Calculated properties

PBEsol predicts that HfO2: monoclinic HfO2 with 1 Al and 1 N added, and 1 Hf and 2 O removed, in charge state −2, structure 78ae82 has a ΔE vs. initial structure of -0.28 eV. DFT-r2SCAN gives Si: silicon with 1 B and 1 C added, in charge state +1, structure 4bbdd0 a ΔE vs. initial structure of -0.46 eV.